2H-Ag, neutral point defect Ag_i, 36-atom supercell at -0.75% equibiaxial strain parallel to (0001), pure elements as reservoirs
functional: EAM (force field)
ΔEf: 3.24 eV

Sc3AlO6 in R3, neutral point defect v_O (site 2 of 2), supercell size: 40 atoms, reference: pure elements
functional: r²SCAN+D3(BJ)
remark: doubtful: it includes the strain energy of another functional's geometry
ΔEf: 7.26 eV

Zn3S2Se in Cm, neutral point defect v_S (site 1 of 2), in-plane biaxial strain of +1.2%, (11-20) orientation (pseudocubic {110}), 24-atom simulation cell, elemental phases as reference
functional: DFT-PBE
ΔEf: 3.67 eV

Ga3AlN4 in Cmm2, neutral Ga-on-Al antisite, under +1% of biaxial strain in the (110) plane, 32-atom cell, from the pure elements
functional: DFT (LDA)
ΔEf: 1.81 eV